Computed values

When the transition state of the gas-phase ligand exchange SiCl(CH3)3 + GeH4 → SiH(CH3)3 + GeH3Cl (singlet path) is calculated with ωB97X-D3(BJ), the Si-Cl distance (breaking bond) is 2.68 angstrom, the Mayer bond order of the breaking Si–Cl bond is 0.38, the Ge-H distance (breaking bond) is 1.65 angstrom, the Mayer bond order of the breaking Ge–H bond is 0.48, the forming Si–H bond length is 1.64 angstrom and the BO_Mayer(Si–H) of the forming bond is 0.44.